Computed values

* AgCuSc2O4 (R-3m), put: acceptor, on: anion, density: 19, kelvin: 700, level: hse06-edges: py-sc-fermi, on r2SCAN+rVV10's energies with HSE06's band edges (remark: for the dopant alone) log10 of the free holes per cm³ at 700 K 17.4, Fermi level at 700 K, above the valence-band top 0.57 eV